PBEsol run on Ca6NiSb2(10-10) slab (space group No. 189), film thickness 14.2 Å finished: surface energy = 0.61 J/m²
HSE06 run on galena (PbS) (space group Fm-3m), Se substituting for S, 6.25% Se finished: calculated widest gap near the Fermi level = 0.858 eV, calculated gap between filled and empty levels = 0.858 eV; vs observed: undoped PbS (Fm-3m): band gap 0.39 eV (300 K)
HSE06 run on Hf2N4Zr (space group No. 63) finished: calculated widest gap near the Fermi level = 0.718 eV, calculated gap between filled and empty levels = 0.718 eV
SCAN+rVV10 run on Al2Ir2Mn2TaV (space group No. 115), Mn_V (q = 0) center, supercell size: 32 atoms, reference: pure elements (remark: doubtful: it includes the strain energy of another functional's geometry) finished: formation energy = 0.90 eV
HISS run on alpha-copper(II) orthovanadate, W_V center, substituted fraction x = 1/4 finished: calculated gap between filled and empty levels = 1.063 eV, net spin moment of the cell = 5 μB, largest spin moment on one atom = 0.808 μB
r²SCAN+D4 run on ordered CdS0.625Se0.125Te0.25 (space group No. 25), P_Te center, substituted fraction x = 1/4 (remark: doubtful: the moment doesn't fit the electron count, so bands are partly filled on this k-mesh) finished: net spin moment of the cell = 0.847 μB, largest spin moment on one atom = 0.221 μB
r2SCAN run on CdZnO2 (space group Pna21), (010) surface, 3.4 Å film finished: surface energy = 0.88 J/m²
LDA run on ordered Zr0.8Ti0.2C(001) slab (space group No. 139), film thickness 11.5 Å finished: work function = 4.55 eV
rVV10 run on PtS4Se2Ta2 (space group No. 12) (remark: without LO-TO splitting) finished: highest zone-center phonon = 353 cm⁻¹
HSE06 run on InLaZn3 (space group No. 12), Cd_Zn center (4-fold site), substituted fraction x = 1/18 finished: density of states within about 0.4 eV of the Fermi level = 0.376 states/eV per atom
GW (G0W0@r²SCAN) run on H8Mn4P4SO19 (space group P1) (remark: not the ground state) finished: calculated widest gap near the Fermi level = 3.334 eV, calculated gap between filled and empty levels = 3.334 eV
r2SCAN run on La2RhCo3As4 (space group P-4m2), Sc substituting for La, 25% Sc finished: density of states within about 0.4 eV of the Fermi level = 0.519 states/eV per atom, spin polarisation near the Fermi level = 0.28 %, net spin moment of the cell = 2.292 μB, largest spin moment on one atom = 1.349 μB
PBEsol run on Ga3Pt2Sc3, slab cut parallel to the (10-10) plane, thickness: approx. 12 Å, indexing: ordered cell, substitution: Ir for outermost Pt finished: mean distance to the nearest neighbour = 2.661 Å, height between the outermost atoms = 10.59 Å, distance from a replaced site to the nearest atom of the rest of the film = 2.587 Å
PBEsol run on CoNi4Pd2(11-20) slab (space group No. 160), film thickness 6.4 Å finished: magnetic moment = 0.76 μB per atom
HSE06 run on Ir3Ru (space group No. 139), Pt_Ir center (site 2 of 2), substituted fraction x = 1/24 finished: density of states within about 0.4 eV of the Fermi level = 0.672 states/eV per atom
PBEsol run on Ag2SnSTe2 (space group Cmc21) finished: bulk modulus = 48 GPa